Simulation summary

[r²SCAN] Nb3WSi8 [Immm]: density of states within about 0.4 eV of the Fermi level = 0.261 states/eV per atom
[LDA] monoclinic Co₃Rh₃ScP₄ [No. 6], -2.4% uniaxial strain along [010]: density of states within about 0.4 eV of the Fermi level = 0.592 states/eV per atom
[PBEsol] monoclinic Zr₃HfN₄ [No. 12], +2.4% uniaxial strain along [100], other dimensions held: density of states within about 0.4 eV of the Fermi level = 0.325 states/eV per atom, energy relative to the unstrained cell = 9.320 meV/atom, uniaxial stress, positive in tension = 10.29 GPa
[PBEsol] CoCrTe4 [P21/c] (remark: doubtful): density of states within about 0.4 eV of the Fermi level = 0.540 states/eV per atom, spin polarisation near the Fermi level = -37.41 %, largest spin moment on one atom = 2.069 μB
[PBE] TaNbW2 [Pm]: density of states within about 0.4 eV of the Fermi level = 0.711 states/eV per atom, energy relative to the P2/m order = -3.747 meV/atom
[PBEsol] trigonal Cr₂Mo₂CN₃ [No. 164]: density of states within about 0.4 eV of the Fermi level = 0.519 states/eV per atom, energy relative to the P3m1 order = -0.077 meV/atom
[LDA] tetragonal NiPtFeMn [No. 99], +3% biaxial strain in the (100) plane: density of states within about 0.4 eV of the Fermi level = 0.988 states/eV per atom, largest spin moment on one atom = 2.990 μB, energy relative to the unstrained cell = 28.68 meV/atom, mean in-plane stress, positive in tension = 12.40 GPa
[PBEsol] orthorhombic WVO₅ [No. 31], +2.4% biaxial strain in the (001) plane, other dimensions held: density of states within about 0.4 eV of the Fermi level = 0.228 states/eV per atom, spin polarisation near the Fermi level = 74.40 %, largest spin moment on one atom = 0.750 μB, energy relative to the unstrained cell = 14.03 meV/atom, mean in-plane stress, positive in tension = 7.190 GPa
[PBE] trigonal Cu₅SnO₆ [No. 156]: density of states within about 0.4 eV of the Fermi level = 0.982 states/eV per atom
[r²SCAN] monoclinic Sb₂I₂F₁₁ [No. 5]: density of states within about 0.4 eV of the Fermi level = 0.145 states/eV per atom
[rVV10] trigonal Al₂Ta₃Hf₃C₄ [No. 156]: density of states within about 0.4 eV of the Fermi level = 0.296 states/eV per atom
[PBEsol] orthorhombic Cr₃MoO₈ [No. 65]: density of states within about 0.4 eV of the Fermi level = 0.361 states/eV per atom, spin polarisation near the Fermi level = 76.49 %, largest spin moment on one atom = 2.516 μB